Calculated properties

diamond cubic silicon [Fd$\bar{3}$m, no. 227], silicon–antimony complex ($\mathrm{Si_{i}}$–$\mathrm{Sb_{Si}}$), net spin moment of 0 μB for the +1 charge state and 1 μB for the 0, metastable (not ground-state) structure at +1 and 0; r2SCAN (remark: such values missed their lab check); PL band width W(0 K) for electron capture by the +1 state 0.07 eV; emission bandwidth at 0 K for hole capture by a center of charge 0 0.08 eV
ordered Ga$_{0.25}$Al$_{0.75}$P [P$\bar{4}$3m, no. 215], interstitial iron ($\mathrm{Fe_{i}}$), ordered alloy; r²SCAN with HSE06 band edges (remark: a lower state may be missing; a charge may not be stable); q$_{max}$ (stable charge states) 3 e
an extra O atom in amorphous Ta39Al14N47, in one cell, at the most stable site, with nearby atoms Al 1.74, Ta 2.12, Ta 2.16 Å away, without zero-point energy; r2SCAN (remark: not checked against measurements; a most stable site has a host atom moved to another place, and a lower one may have been missed; a learned potential made the glass); E$_{sol}$ (most stable site, per atom, vs. triplet O$_2$ gas) -4.84 eV
AlHCl$_2$* → AlHCl* + Cl* step on the (001) face of Al/Cu-terminated η2-CuAl, indexed with b < c < a; harmonic transition-state theory on r²SCAN+rVV10//rev-vdW-DF2 (remark: the same calculation in rev-vdW-DF2 missed its lab check on barriers); lg(k$_{fwd}$/s⁻¹) at 200 °C 7.3; lg(k$_{fwd}$/s⁻¹) at 300 °C 8.3; lg(k$_{fwd}$/s⁻¹) at 400 °C 9.0; log₁₀(k_−1/s⁻¹), reverse step, per site with θ = 1 for each reacting adsorbate, T = 300 °C 8.9; log10 of the reaction probability per gas-surface collision at 300 °C 0.0
Q³ α-cristobalite SiO$_2$(101) surface (4.9 SiOH nm⁻²), band of the O-H stretch of OH bonded to Hf and Si (one mode per cell) at the reacting site before the step O-HfCl(OH)2* + H2O → O-Hf(OH)3* + HCl (earlier: HfCl4 binds at O-H and loses Cl as HCl, then H2O replaces the grafted group's Cl with OH, releasing HCl (twice)), cell covering 1.6 square nanometres; r²SCAN+rVV10 (remark: not checked against measurements); infrared intensity per cell for polarization perpendicular to the surface 12 km/mol
rutile germanium dioxide, interstitial nitrogen ($\mathrm{N_{i}}$); HSE06; minimum N–O interatomic distance in charge state +3 1.38 Å
HfZrO4 [Pc], La on Zr's site next to W on Hf's site, polar orthorhombic phase, Hf and Zr in alternate (001) planes, charge -1, spin 1, about C1 symmetry, nucleus: O with 1 W at 2.06 Å, 1 Hf at 2.15 Å and 1 Zr at 2.17 Å, 2.06 Å from the atom with the most spin; PBEsol on HSE06 geometries; ¹⁷O hyperfine coupling (A$_{xx}$ + A$_{yy}$ + A$_{zz}$)/3 2.71 MHz; A$_{dip}$(¹⁷O) (A∥ = A$_{iso}$ + 2A_dip) 2.05 MHz; ¹⁷O quadrupole coupling constant 2.55 MHz; atomic spin population (Voronoi partitioning) 0.075 electrons
single Nb adatom on Ru(0001), with a quarter layer of O in hcp hollows (2×2), any adsorbate–surface reaction included; PBEsol (remark: the same calculation in r2SCAN+rVV10 missed its lab check; it reacts with the surface, and a lower structure may well be missing; the program warned about an electronic state); binding energy relative to the free atom (positive = bound) 7.88 eV
elementary step HfI$_4$(ads) + SiCl$_3$(ads) → HfI$_3$(ads) + SiCl$_3$I(ads) on Si-terminated HfSi(210) (b < c < a axis setting); harmonic transition-state theory on RPBE//rev-vdW-DF2 (remark: close to its periodic image, so may depend on the cell's size; the barrier may be too low, as DFT didn't follow the whole path; a much lower path may exist); log10 of the forward rate coefficient in s⁻¹ per surface site at 200 °C, for unit coverages of the reactants -6.4; log10 of the forward rate coefficient in s⁻¹ per surface site at 300 °C, for unit coverages of the reactants -3.1; log10 of the forward rate coefficient in s⁻¹ per surface site at 400 °C, for unit coverages of the reactants -0.8
germanium telluride (GeTe) [R3m, no. 160], polar rhombohedral structure, in compression along [0001], other stresses relaxed; r2SCAN (remark: not checked against measurements; approximate; only a few wavevectors were tested); true stress at the onset of the first instability (elastic) 2.11 GPa; engineering compression strain at which the crystal first becomes unstable 6.0 %
ditungsten carbide (W$_2$C) [P$\bar{3}$1m, no. 162], tungsten-site sodium (NaW), element-rich limits at μ$_i$ = μ$_i$(pure element) or where a vacancy formation energy reaches zero, other compounds neglected; RPBE on r²SCAN geometries (remark: not checked against measurements); solution energy of Na under W-rich conditions, relative to bulk Na 1.89 eV; solution energy of Na under C-rich conditions, relative to bulk Na 1.84 eV
a-InZnO (In:Zn = 1:1), O atom (neighbours Zn at 1.98 Å (which has 4 O), Zn at 2.00 Å (4 O), In at 2.10 Å (4 O), In at 2.39 Å (6 O)), quenched, defect-free, sample ID 6, 1 eV broadening applied, energy calibrant: measured ZnO peak; r²SCAN with half a core hole (remark: such values missed their lab check; a learned potential made the glass); O K-edge absorption threshold (taken at a cross-section of 0.25 Mb) 531.54 eV; spectral centroid E$_c$ of the oxygen K-edge absorption in the range 528 to 548 eV 538.53 eV; E$_{peak}$ (O K-edge XAS, peak 1 of 2) 535.6 eV; position of the 2nd of 2 oxygen K-edge absorption peaks 547.0 eV
gas-phase ligand-exchange TS for Rh(CH$_2$CHCH$_2$)(CO)$_2$ + SiCl(CH$_3$)$_3$ → RhCl(CO)$_2$ + Si(CH$_2$CHCH$_2$)(CH$_3$)$_3$, step 2 of 2 on the singlet surface; ωB97X-D3(BJ); d(Rh–C) for the bond broken by the reaction 2.33 Å; Rh-C Mayer bond order (bond broken by the reaction) 0.87; d(Si–Cl) for the bond broken by the reaction 3.46 Å; Si-Cl Mayer bond order (bond broken by the reaction) 0.00; Rh–Cl distance (bond formed in the reaction) 2.35 Å; Mayer bond order for the rhodium–chlorine bond established in the course of the reaction 0.82
Be-doped polar orthorhombic Hf$_{0.5}$Zr$_{0.5}$O$_2$ (Pca2₁) with Be on 3.12% of cation sites and charge-compensating vacancies on 1.56% of O sites, (001)-oriented film at -2% epitaxial strain, biaxial, one Zr$_{16}$Hf$_{15}$BeO$_{63}$ special quasirandom structure, uniform switching through the Pbcm phase, oxygen ions passing through the cation planes; LDA (remark: the same calculation in r2SCAN+rVV10 missed its lab check; real films switch at far lower fields); homogeneous-switching coercive field from the path's steepest slope, forward 17.4 MV/cm; intrinsic coercive field for backward switching, from the steepest slope of the energy path 18.9 MV/cm
silicon-doped BP (F-43m) with a dopant concentration of 6.7×10²⁰ atoms/cm³ (1.56% of the boron replaced), neutral dopants arranged periodically, fixed undoped r2SCAN cell, without spin-orbit interaction; r2SCAN (remark: not checked against measurements); doping-induced valence band edge shift (aligned at the host cores) -0.025 eV; Bloch character retained by the valence band edge 100 %; Si character of the VBM 0.5 %; doping-induced conduction band edge shift (aligned at the host cores) -0.072 eV; Bloch spectral weight of the CB edge 98 %; atom-projected weight of Si at the conduction band edge E$_C$ 2.1 %
Mg2/Ir(111), most favorable lying-down configuration; r²SCAN+rVV10; shortest Mg-Mg distance in the cluster 3.37 Å; minimum distance to surface Ir atoms 2.60 Å; total Bader charge of the cluster 2.67 e; net spin magnetization of the cluster by Hirshfeld partitioning 0.0 Bohr magnetons; adhesion energy of the cluster to the support, without cluster relaxation energy (positive = attractive) 5.67 eV